Simulation summary

Task: estimate the vdW-DF3-opt2 result for BaCaGe4O10 in P1.
Answer: mean electron mass 0.33 m_e

Q: What does GLLB-SC give for SnCd2Zn3Te6 in P3m1?
A: The mean electron mass is 0.76 m_e.

Q: What does r2SCAN meta-GGA give for monoclinic Na2CuAg3Cl6 in No. 5?
A: The mean electron mass is 0.37 m_e.

Q: What does BEEF-vdW give for monoclinic AgPO3 in No. 12?
A: The mean electron mass is 0.41 m_e.

Task: estimate the r2SCAN meta-GGA result for HfTiN2O in I4mm (remark: doubtful).
Answer: mean electron mass 0.37 m_e

Task: estimate the TASK result for KBiW2O8 in I-4.
Answer: mean electron mass 1.04 m_e

Task: estimate the HSE06 hybrid DFT result for rhombohedral GaAl2B2As5 in No. 160.
Answer: mean electron mass 0.15 m_e

Q: What does optPBE-vdW give for triclinic CaMg2Al2Se6 in No. 1?
A: The mean electron mass is 0.29 m_e.

Q: What does LMBJ give for tetragonal BeCuAgSnTe4 in No. 82?
A: The mean electron mass is 0.23 m_e.

Q: What does r2SCAN meta-GGA give for monoclinic SrNb2O6 in No. 12?
A: The mean electron mass is 1.15 m_e.

Task: estimate the r2SCAN meta-GGA result for HgZn3SSe3 in Cm.
Answer: mean electron mass 0.10 m_e

Q: What does GFN1-xTB (tight binding) give for tetragonal Cu2CdI4 in No. 111?
A: The mean electron mass is 0.21 m_e.

Q: What does MS0 give for triclinic Na3LiSn2O6 in No. 1?
A: The mean electron mass is 0.41 m_e.

Q: What does r2SCAN meta-GGA give for RbLi2Bi in Pmmn?
A: The mean electron mass is 0.16 m_e.

Task: estimate the r2SCAN meta-GGA result for trigonal MgBeZn2Se4 in No. 156.
Answer: mean electron mass 0.17 m_e

Task: estimate the AM05 result for trigonal Be2CdZnS4 in No. 156.
Answer: mean electron mass 0.29 m_e

Task: estimate the GGA-PBEsol result for Ba4SbTe2Cl in I4/mmm (remark: doubtful).
Answer: mean electron mass 0.36 m_e

Task: estimate the mTASK result for tetragonal YInOSe2 in No. 129.
Answer: mean electron mass 2.10 m_e

Q: What does HLE17 give for orthorhombic Na3InP2 in No. 72?
A: The mean electron mass is 0.20 m_e.

Q: What does GLLB-SC give for rhombohedral CaCdSe2 in No. 166?
A: The mean electron mass is 0.17 m_e.

Task: estimate the DFT-LDA result for hexagonal K4Na2AsP in No. 187.
Answer: mean electron mass 0.13 m_e

Q: What does HSE06 hybrid DFT give for trigonal PbCd3S2Te2 in No. 156?
A: The mean electron mass is 0.23 m_e.

Task: estimate the r2SCAN meta-GGA result for trigonal GaSiO3 in No. 162.
Answer: mean electron mass 0.41 m_e

Q: What does DFT-LDA give for KCl2F in P4/mmm?
A: The mean electron mass is 0.45 m_e.

Q: What does r2SCAN meta-GGA give for cubic NaAg3HfS4 in No. 215?
A: The mean electron mass is 0.34 m_e.

Q: What does GGA-PBEsol give for orthorhombic Al3As2N in No. 36 (remark: doubtful)?
A: The mean electron mass is 0.33 m_e.

Q: What does r2SCAN meta-GGA give for tetragonal RbLi2CuS2 in No. 139?
A: The mean electron mass is 0.60 m_e.

Task: estimate the r2SCAN meta-GGA result for rhombohedral CdGa4Sb4S in No. 160.
Answer: mean electron mass 0.04 m_e

Q: What does r2SCAN+D3(BJ) give for rhombohedral LuSc2Ga2N5 in No. 166?
A: The mean electron mass is 0.45 m_e.

Task: estimate the GGA-PBEsol result for monoclinic GaScAl2N4 in No. 8.
Answer: mean electron mass 0.51 m_e

Q: What does GGA-PBEsol give for tetragonal ZnHgSnGeP4 in No. 82?
A: The mean electron mass is 0.05 m_e.

Q: What does r2SCAN+D3(BJ)-ATM give for Mg3Zn2S4Te in P1?
A: The mean electron mass is 0.23 m_e.